Calculations on a surface Al atom (bonded to F and 3 O; 1.6 Å below the adsorbate-free surface's top heavy atom) beside intact adsorbed AlMe2(OiPr) on amorphous Al2O3 with 7.2 F per nm² (coverage 0.90 per nm²) with PBEsol ΔSCF on r2SCAN+rVV10 geometries (remark: its lab check passed, but had no case like this; one small patch, and a learned potential made the glass; the surface is metastable, as it has a lower form; its calibration, in a metal, may not carry over; a bond of the surface opens) yield an Al 2p3/2 BE (vs. E$_{vac}$ of the adsorbate-free surface, one-point calibration to experiment) of 80.81 eV.